DFT results

With r²SCAN, we obtain for chlorine at an interstitial site in MoZrN (space group P4/nmm) a change in total magnetic moment of the cell on adding one Cl atom of 0.00 Bohr magnetons.